DFT results

- LaCo2Cu (R-3m): r2SCAN average spin moment per Co atom including induced moments 1.15 μB
- TlV(SO₄)₂ (No. 148): r²SCAN+U average spin moment per V atom including induced moments 2 μB
- NbV2Mn3 (P4/mmm): r2SCAN (remark: may be wrong, to judge by measurements) average spin moment per V atom including induced moments 2.29 μB
- Bi3MnS6 (P21/m): r2SCAN average spin moment per Mn atom including induced moments 4 μB
- Ba₃Fe₂TiO₉ (No. 164): r2SCAN average spin moment per Fe atom including induced moments 3.99 μB
- AgOs(PO₄)₂ (No. 12): r2SCAN average spin moment per Os atom including induced moments 3 μB
- Cs₃BaTc₂O₈ (No. 164): r2SCAN average spin moment per Tc atom including induced moments 1.5 μB
- ammineite (Cu(NH₃)₂Cl₂): r²SCAN+U+rVV10 average spin moment per Cu atom including induced moments 1 μB
- Ca₂MnWO₆ (No. 14): r²SCAN+U average spin moment per Mn atom including induced moments 5 μB
- W₂CrMn₃ (No. 166): r2SCAN average spin moment per Cr atom including induced moments 1.46 μB, average spin moment per Mn atom including induced moments 2.15 μB
- RbSrVBr₆ (No. 163): r²SCAN+U+rVV10 average spin moment per V atom including induced moments 2 μB
- La₃NiInS₇ (No. 173): r2SCAN average spin moment per Ni atom including induced moments 2 μB